Simulation summary

cyclo[CH₂CH₂CHCHCH]* → CpH* + H* on Cu(111) | RPBE//rev-vdW-DF2 (remark: not checked against measurements) | energy of reaction with all species adsorbed separately 0.22 eV
Langmuir–Hinshelwood step cyclo[CCHCHCHCH](a) + O(a) → cyclo[CCCHCHCH](a) + OH(a) over Mo(111) | optB88-vdW//rev-vdW-DF2 (remark: not checked against measurements) | energy of reaction with all species adsorbed separately -0.01 eV
amorphous HfO2 with 6.7 OH per nm², reaction O-H* + Hf(MeCp)2Me2 → O-Hf(MeCp)2Me* + CH4 (Hf(MeCp)2Me2 = dimethylbis(methylcyclopentadienyl)hafnium) at a full inhibitor layer of (dimethylamino)trimethylsilane (bound by SiMe3(NMe2) + H* → SiC3H9* + C2H7N; 2.5 per nm²), 1.19 nm² cell | optB88-vdW//r2SCAN+rVV10 (remark: not checked against measurements; a surface atom is drawn up, over an unknown barrier; one patch of a glass that a learned potential made) | final-state energy with products adsorbed, relative to reactants at infinite separation -1.51 eV | reaction energy to the fully separated products, referenced to the separated reactants -1.19 eV
the reaction cyclo[CH(O)CH2CH2CHCHCH]* → cyclo[CH(O)CH2CHCHCHCH]* + H* on Ru(10-15) | r2SCAN+rVV10//rev-vdW-DF2 (remark: not checked against measurements) | energy of reaction with all species adsorbed separately -0.59 eV
reaction of adsorbed N₂H₄ with adsorbed Br to form adsorbed NH₂NH and HBr on the N-terminated (101̄1) surface of ε-TaN | rev-vdW-DF2 (remark: not checked against measurements) | energy of reaction with all species adsorbed separately 1.25 eV
reaction Rh(EtCp)(chd)* + O* → Rh(EtCp)* + cyclo[CH(O)CH2CH2CHCHCH]* on Rh(111), chd: 1,3-cyclohexadiene | rev-vdW-DF2 (remark: this method puts whole depositions too far uphill) | energy of reaction with all species adsorbed separately -1.63 eV
elementary step CH₃CH₂CH₂CH* + * → CH₃CH₂CH₂C* + H* on W(110) | rev-vdW-DF2 (remark: not checked against measurements) | energy of reaction with all species adsorbed separately -0.83 eV
the reaction Mo(OH)Cl4* + H* → MoCl4* + H2O* on Si-terminated hexagonal MoSi2(10-11) | rev-vdW-DF2 (remark: this method puts whole depositions too far uphill; the surface itself rearranges) | energy of reaction with all species adsorbed separately 1.08 eV
amorphous SiO2 with 4.1 OH per nm², carrying the product of O-H* + Ru(C6H6)(chd) → O-Ru(C6H6)(chd·H)*, reaction Ru(C6H6)(chd·H)* + H2 → RuH(C6H6)* + chd·H2, surface cell area 1.45 nm² | ωB97M-V//r2SCAN+rVV10 (remark: not checked against measurements; one patch of a glass that a learned potential made; the precursor's own reaction is doubtful; the reference surface relaxed to a lower form; the slab has a lower form) | final-state energy with products adsorbed, relative to reactants at infinite separation 0.26 eV | reaction energy to the fully separated products, referenced to the separated reactants 0.83 eV | gaseous product desorption energy 0.56 eV
amorphous Al2O3, reaction Al-O + NH3 → Al-NH2 + H-O of one molecule with one Al-O bond, lowest found in a search over such bonds | PBE0-D3(BJ) on r2SCAN+rVV10 geometries (remark: the same calculation in r2SCAN+rVV10 missed its lab check on reaction energies; a learned potential made the glass; the search is unsure in glasses with a metal; the attacked bond doesn't fully break) | reaction energy relative to the gas-phase molecule and the pristine glass (negative = exothermic) -0.45 eV
conversion of adsorbed CHCHCO and adsorbed oxygen into adsorbed CCHCO and adsorbed OH on Ni(111) | RPBE//rev-vdW-DF2 (remark: not checked against measurements) | energy of reaction with all species adsorbed separately 0.32 eV
otherwise bare Ge(001)-(2×1), reaction Cl* + H* → HCl(g) (recombinative desorption) at neighbouring atoms of two dimers in one row (Ge-Cl and Ge-H), 2.56 nm² supercell | r2SCAN+rVV10 (remark: not checked against measurements) | overall reaction energy, products separated 1.78 eV | energy of reaction to the adsorbed products (desorption not included) 1.38 eV | ΔE_des of the gaseous product 0.40 eV
Mo(HBr)N* dissociation to MoN* + HBr* on β-Mo₂N(001) (Mo/N termination) | optB88-vdW//rev-vdW-DF2 (remark: this method puts whole depositions too far uphill) | energy of reaction with all species adsorbed separately 0.22 eV
decomposition of adsorbed CH₂CHCH₂ to adsorbed CH₂CH and adsorbed CH₂ on Co/Si-terminated CoSi(100) | optB88-vdW//rev-vdW-DF2 (remark: not checked against measurements) | energy of reaction with all species adsorbed separately 0.40 eV
the reaction AlH(CH3)2F* → Al(CH3)2F* + H* on Al-terminated Al3Ti(110) | RPBE//rev-vdW-DF2 (remark: this method puts whole depositions too far uphill) | energy of reaction with all species adsorbed separately 0.25 eV
conversion of adsorbed CH₃CH₂C(O)CHCHCHCH and adsorbed oxygen into adsorbed CH₃CHC(O)CHCHCHCH and adsorbed OH on Ir(111) | optB88-vdW//rev-vdW-DF2 (remark: not checked against measurements) | energy of reaction with all species adsorbed separately -0.09 eV
amorphous SiBCN network in which 8% of the atoms are hydrogen (simulation cell Si₂₈B₂₄N₅₄C₈H₁₀), reaction Si-N + NH3 → Si-NH2 + H-N of one molecule with one Si-N bond, one 1.84 Å bond screened for low saddle-point and product energies, nearest neighbours 4 N for the attacked Si and 3 Si for the leaving N, whose remaining bonds lie 108° and 129° from this one | PBE0-D3(BJ) on r2SCAN+rVV10 geometries (remark: the same calculation in r2SCAN+rVV10 missed its lab check on reaction energies; the glass is a bond-switching model; this glass's gap and easiest reactions may be those of defects) | reaction energy relative to the gas-phase molecule and the pristine glass (negative = exothermic) -1.77 eV
the reaction (MeCp)* + O* → cyclo[C(CH2)CHCHCHCH]* + OH* on Pt(111) | optB88-vdW//rev-vdW-DF2 (remark: not checked against measurements) | energy of reaction with all species adsorbed separately -0.28 eV
the reaction SiH2N(CH3)2* → SiHN(CH3)2* + H* on Si/Ti-terminated C54-TiSi2(131) (axes a < b < c) | rev-vdW-DF2 (remark: not checked against measurements) | energy of reaction with all species adsorbed separately -0.04 eV
clean TiN(100), reaction [C4H9S]* + MoOCl4 → Cl* + [C4H9S]MoOCl3* at a full inhibitor layer of butanethiol (bound by BuSH → C4H9S* + ½ H2; 5.6 per nm²), less one molecule per cell,, surface cell area 1.78 nm² | r2SCAN+rVV10 (remark: not checked against measurements; other bonds change too; the reference layer relaxed to a lower form) | reaction energy to the fully separated products, referenced to the separated reactants 0.44 eV
surface reaction NH₃* + Cl* → NH₂* + HCl* on the Si-terminated NiSi₂(111) surface | optB88-vdW//rev-vdW-DF2 (remark: not checked against measurements) | energy of reaction with all species adsorbed separately 1.07 eV
Si(111), with one H on each top Si atom, etch step (*Si)3SiH + F(g) → (*Si)3Si• + HF(g) (F• taking H), 1.15 nm² cell | HSE06-D3(BJ)//r2SCAN+rVV10 (remark: not checked against measurements) | E_rxn (non-interacting products minus non-interacting reactants) -2.50 eV | reaction energy ΔEr (free reactants to adsorbed products, desorption excluded) -2.67 eV | E_des of the gaseous product 0.17 eV
elementary step NiCl₂* + H* → NiCl* + HCl* on Al/Ni-terminated NiAl(110) | rev-vdW-DF2 (remark: this method puts whole depositions too far uphill) | energy of reaction with all species adsorbed separately 1.26 eV
CH* dissociation to C* and H* on RuAl(100) terminated by Al | rev-vdW-DF2 (remark: not checked against measurements) | energy of reaction with all species adsorbed separately 0.53 eV